{"compound": "Pt₄Ag", "space_group": "C2/m, #12", "system": "(001)-oriented surface, 12.0 Å film", "method": "DFT (r2SCAN)", "vacuum work function [eV]": 5.7}
{"compound": "Y2TaPt4Ge3", "space_group": "C222", "method": "SOGGA", "density of states within about 0.4 eV of the Fermi energy [states/eV per atom]": 0.585}
{"compound": "VAu₃", "space_group": "P4/nmm, #129", "system": "(100)-oriented surface, 9.3 Å film", "method": "DFT (r2SCAN)", "average nearest-neighbor distance [Å]": 2.629, "distance between the top and bottom atomic planes of the slab [Å]": 7.917, "minimum atomic pair distance r_min [Å]": 2.196}
{"compound": "Ti₃Ta₄NbC₄", "space_group": "P3m1, #156", "system": "neutral interstitial tantalum (Taᵢ), 48-atom cell", "method": "r²SCAN+SOC", "density of states within about 0.4 eV of the Fermi energy [states/eV per atom]": 0.510}